Q: What does r²SCAN+rVV10 give for an O atom (in MoO2; bonded to Mo, and to Hf of the surface) of the adsorbed product of the step O-H* + O-MoO2Cl* → (O)2MoO2* + HCl (earlier: MoO2Cl2 binds at O-H and loses Cl as HCl) on hydroxyl-covered monoclinic HfO2(001) with a bridging OH density of 7.6 × 10¹⁴ cm⁻² (surface coverage 0.95 nm⁻²) (remark: the product may have lower forms)?
A: The d(O–Mo) is 1.79 Å, the bond length between adsorbate O and surface Hf is 2.17 Å and the height above the topmost non-hydrogen atom of the adsorbate-free surface is 0.7 Å.

Task: estimate the RPBE result for O on S's site next to a vacancy of Mo in 2H-MoS2 (space group P63/mmc) (2H polytype, at the measured lattice, charge -2, C1 symmetry) (remark: the structure may be metastable in r2SCAN).
Answer: minimum O-Mo bond distance at the defect site 1.923 Å